First-principles data

| crystal | symmetry | method | computed band gap [eV] | expt. |
|---|---|---|---|---|
| Ca2Cl6Sn | P-31m | hybrid DFT (HSE06) | 4.47 | - |
| Ag2Br6Sn | P-31m | hybrid DFT (HSE06) | 0.49 | - |
| O2S | Aea2 | DD-r²SCANH | 6.46 | - |
| Na4HgAs2 | R-3m | r²SCAN+rVV10 | 0.94 | - |
| RbTlO | C2/m | DD-r²SCANH with spin-orbit coupling | 2.70 | - |
| Hg2O12S3Zn2 | R-3c | hybrid DFT (HSE06) | 5.19 | - |
| Na2BaZn | Fm-3m | DFT (r2SCAN) | 0.00 | - |
| TiCuH | P4/nmm | DFT (r2SCAN) | 0.00 | - |
| ordered GeI0.5Cl3.5 | R3m | hybrid DFT (HSE06) | 4.16 | - |
| Rb2K2Nb2O7 | P-3m1 | hybrid DFT (HSE06) | 4.47 | - |
| Pb2MgTeO6 | Fm-3m | DFT (r2SCAN) | 3.36 | - |
| 3R-In2S4Zn | - | r²SCAN+rVV10 | 0.57 | band gap 2.86 eV (300 K, direct, allowed, optical) |
| AsO5Sb | P212121 | hybrid DFT (HSE06) | 4.09 | - |
| Cl2Te3 | P21/c | hybrid DFT (HSE06) | 1.96 | band gap 1.35 eV (single crystal, electrical conductivity vs temperature) |
| GeIKO6 | P312 | HSE06+D3 | 4.92 | - |
| BiIrTi | F-43m | hybrid DFT (HSE06) | 1.39 | - |